Within r2SCAN+rVV10, cubic La$_{2}$Sn$_{2}$O$_{7}$(100) deposited on tetragonal ZrO$_{2}$(001) is found to have a work of separation of 1.85 J/m², a shortest interfacial contact distance of 2.14 Å and a dipole potential step across the interface of -0.84 eV.
cubic TiN(100) deposited on orthorhombic PbZrO$_{3}$(001) was studied in r2SCAN+rVV10 (remark: this method failed a lab check: work of separation), where its work of separation equals 2.45 J/m².
Within r2SCAN+rVV10, Ibam SiS2(100) on Pnma CaSc2O4(100) is found to have a work of separation of 0.20 J/m², a shortest interfacial contact distance of 2.85 Å and a dipole potential step across the interface of 0.01 eV.
Within r2SCAN+rVV10, hexagonal Hf$_{5}$Ge$_{3}$(10$\bar{1}$1) deposited on orthorhombic BaCu$_{2}$S$_{2}$(001) (remark: this method failed a lab check: work of separation) is found to have a work of separation of 3.27 J/m².
tetragonal TlInTe$_{2}$(211) deposited on cubic AlSb(110) was studied in r2SCAN+rVV10, where its work of separation equals 0.43 J/m², its shortest interfacial contact distance equals 2.67 Å and its dipole potential step across the interface equals -0.12 eV.
tetragonal Ca$_{2}$ZnN$_{2}$(001) deposited on orthorhombic Sr$_{2}$GeSe$_{4}$(100) was studied in r2SCAN+rVV10, where its work of separation equals 0.59 J/m², its shortest interfacial contact distance equals 2.39 Å and its dipole potential step across the interface equals -0.38 eV.
Within r2SCAN+rVV10, Pm-3m NiAl(110) on Cmcm CsCuO(100) (remark: this method failed a lab check: work of separation) is found to have a work of separation of 0.96 J/m².
Within r2SCAN+rVV10, orthorhombic Cu$_{2}$ZnSiS$_{4}$(010) deposited on tetragonal Zr$_{3}$GeO$_{8}$(101) is found to have a work of separation of 0.71 J/m², a shortest interfacial contact distance of 2.01 Å and a dipole potential step across the interface of 1.11 eV.
Within r2SCAN+rVV10, cubic NiAl(110) deposited on monoclinic BaBiO$_{3}$(10$\bar{1}$) (remark: this method failed a lab check: work of separation) is found to have a work of separation of 2.66 J/m².
Within r2SCAN+rVV10, cubic PdSb$_{2}$(110) deposited on tetragonal NiF$_{2}$(110) (remark: this method failed a lab check: work of separation) is found to have a work of separation of 0.75 J/m².
Within r2SCAN+rVV10, orthorhombic AlInN$_{2}$(100) [wurtzite (11-20)] deposited on monoclinic Gd$_{3}$BiO$_{3}$(100) is found to have a work of separation of 1.78 J/m², a shortest interfacial contact distance of 1.79 Å and a dipole potential step across the interface of 1.06 eV.
cubic GaP(110) deposited on monoclinic GdNbO$_{4}$(010) was studied in r2SCAN+rVV10, where its work of separation equals 0.54 J/m², its shortest interfacial contact distance equals 2.05 Å and its dipole potential step across the interface equals 0.77 eV.